Within r²SCAN, a MgCdS2(114) slab (#115) (top layer MgCdS2, then MgCdS2) is found to have a surface energy σ of 0.57 J m-2.
Within r²SCAN, a La2Ni2Al(100) slab (#15) (top layer La, then Ni) is found to have a surface energy σ of 0.86 J m-2.
Within r²SCAN, an YCr2Al20(110) slab (#227) (top layer a half-occupied layer of CrAl, then 2 Al) is found to have a surface energy σ of 1.15 J m-2.
a BaMnBiF(101) slab (#129) (top layer Ba, then MnF) was studied in r²SCAN+rVV10, where its surface energy σ equals 0.74 J m-2.
Within r²SCAN, a Mg2PdF8(021) slab (#12) (top layer F, then MgF2) is found to have a surface energy σ of 0.45 J m-2.
Within r²SCAN, a CuAu-type CuInS2(112) slab (top layer S, then CuIn) is found to have a surface energy σ of 0.52 J m-2.
Within r²SCAN, an AlB2-type GdB2(0001) slab (top layer a half-occupied layer of Gd, then 2 B) is found to have a surface energy σ of 2.38 J m-2.
Within r²SCAN, a CoNi4(10-11) slab (#166) (top layer a half-occupied layer of Co, then Ni) is found to have a surface energy σ of 2.58 J m-2.